compound; space group; system; theory; result
titanium niobium oxide (TiNbO₄); Cmmm; -; PBEsol; longest Ti–X distance (X = first-shell neighbor) 1.987 angstrom
TiO₂(B); -; ε_biax = +1.5% in the (001) plane; PBEsol; "longest Ti–X distance (X = first-shell neighbor) 2.137 angstrom; out-of-plane strain ε⊥ for the (001) orientation -1.080 %"
titanium vanadium carbide (Ti₂VC₃); Immm; -; PBEsol; longest Ti–X distance (X = first-shell neighbor) 2.137 angstrom
HfTiRu2O8; P2/m; +1.2% uniaxial strain along [100]; r2SCAN; "longest Ti–X distance (X = first-shell neighbor) 1.994 angstrom; mean ε_trans -0.477 %"
lead zirconium titanium oxide (Pb₃ZrTi₂O₉); Pmm2; ε_biax = -1% in the (001) plane; PBEsol; "longest Ti–X distance (X = first-shell neighbor) 2.001 angstrom; out-of-plane strain ε⊥ for the (001) orientation 2.250 %"
barium titanium oxide (BaTi₂O₅); C2; ε_biax = -3.6% in the (100) plane; PBEsol; "longest Ti–X distance (X = first-shell neighbor) 2.139 angstrom; out-of-plane strain ε⊥ for the (100) orientation 2.764 %"
barium strontium titanium oxide (BaSrTi₂O₆); Cm; uniaxial [010] strain of -1.5%; PBEsol; "longest Ti–X distance (X = first-shell neighbor) 2.151 angstrom; mean ε_trans 0.616 %"
tungsten titanium oxide (WTiO₄); Pmn2₁; ε_biax = -1% in the (001) plane; r2SCAN; "longest Ti–X distance (X = first-shell neighbor) 2.053 angstrom; out-of-plane strain ε⊥ for the (001) orientation 1.235 %"
titanium platinum selenide (TiPt₃Se₈); C2/m; ε_biax = -1.2% in the (100) plane; r2SCAN+D3(BJ); "longest Ti–X distance (X = first-shell neighbor) 2.569 angstrom; out-of-plane strain ε⊥ for the (100) orientation 2.575 %"
Ti-Ta-Al compound TiTaAl₆; Cmmm; -; PBEsol; longest Ti–X distance (X = first-shell neighbor) 2.864 angstrom
C54 TiSi₂; -; uniaxial [001] strain of -2%; PBEsol; "longest Ti–X distance (X = first-shell neighbor) 2.752 angstrom; mean ε_trans 0.308 %"
ZrTaTi2Si4; Cmmm; +1% uniaxial strain along [100]; PBEsol; "longest Ti–X distance (X = first-shell neighbor) 2.909 angstrom; mean ε_trans -0.319 %"